Calculated properties

compound  symmetry  method  result
Bi3AlO6  Imm2  SevenNet-0 (machine-learned potential)  wavenumber of the lowest-lying optical phonon at the Brillouin zone centre (negative if imaginary) -38.75 cm⁻¹
Gd4Fe3B6  R-3m  PBE+U  lattice constant a 5.361 angstrom; cell parameter along the c axis 22.08 angstrom